Computed values

According to ωB97X-D3(BJ), a silylation intermediate (PtCl2(CO)2 + SiH2Cl2 → Pt(SiHCl2)Cl(CO)2 + HCl, gas phase) (singlet, with only the breaking Pt–Cl and forming Pt–Si bonds present among the reacting bonds) has a Cl-Si Mayer bond order (longer additional bond between the two reactants) of 0.16 and a total Hirshfeld charge on the first reactant's atoms of 0.08 e.